DFT results

Calculations on GaRbF3 in P-1, #2 with DFT-HSE06 (remark: doubtful: it includes the strain energy of another functional's geometry) yield a heat of formation of -2.69 eV atom⁻¹. Calculations on a neutral vacancy on the O sublattice (V(O)) (next to 1 Mo) in In2MoSbO8 in Cmmm, #65 (24-atom cell) with PBEsol+DMFT (remark: not the ground state) yield a largest long-lived d-shell local moment in the paramagnetic state of 0.896 Bohr magnetons and a largest instantaneous d-shell magnetic moment of 1.680 Bohr magnetons.